Calculated properties

crystal; space group; system; theory; remark; result
K₂HgO₂; I4/mmm; -; DFT-r2SCAN; -; "mass per unit volume 4.87 g/cc; E_compound − E_competing phases -224 meV per atom; cohesion energy 2.77 eV/atom"
W7MoSe16; P-6m2; -; r2SCAN+rVV10; -; "mass per unit volume 8.86 g/cc; E_compound − E_competing phases 0 meV per atom; cohesion energy 5.13 eV/atom"
LiCaBr₃; P2₁/m; -; DFT-HSE06; -; calculated E_gap 6.0 eV
Y₁₆HfZr₁₅O₅₆; R3̄m; -; DFT-r2SCAN; -; cell volume per atom 13 A^3/atom
Ni2O(PO4); I41/amd; -; DFT-r2SCAN; the magnetic order is undecided; net magnetization 0.0 Bohr magnetons per atom
Cu₂Ga₂Te₃S; C2; neutral vacant copper site, in the copper-rich limit; DFT-r2SCAN; -; defect formation enthalpy ΔH_f 0.2 eV
InSb3Te6; R3m; -; DFT-HSE06; -; calculated E_gap 0.2 eV
Ag₃TeS; P2₁/c; -; r2SCAN+rVV10; -; K_0 46 GPa
potassium trithiotellurite; P3̄; -; r2SCAN+rVV10, without spin-orbit coupling, at 300 K; -; "m*_DOS,e 6.32 m₀; valence-band DOS effective mass 1.89 m₀"
SrNiAl₄; Cmcm; -; DFT-r2SCAN; -; formation energy per atom -0.4 eV/atom
Hf4AlP; I422; -; DFT-r2SCAN; -; "shear modulus G 94 GPa; Young modulus 230 GPa"
trimagnesium diborate; Pnnm; -; DFT-r2SCAN; -; calculated minimum direct band gap 6.52 eV
LaPt₄In₆; I4̄2m; -; r2SCAN+rVV10; -; "mass per unit volume 10.95 g/cc; E_compound − E_competing phases 14 meV per atom; cohesion energy 4.78 eV/atom; density of states at the Fermi energy 0.18 per eV per atom"
CuCdIn₄; P4/mcc; -; r2SCAN+rVV10; -; cell volume per atom 22 A^3/atom
CaFe₅As₃; P2₁/m; -; DFT-r2SCAN; -; "highest magnetic moment on any atom 3.15 Bohr magnetons; J_s 0.31 T; magnitude of the spin polarization at the Fermi level 14 %; magnetic energy difference ΔE = E_other − E_FM (lowest-energy other order) -57 meV per magnetic atom"
LiSbTe₂; R3̄m; -; DFT-HSE06; -; calculated E_gap 1.1 eV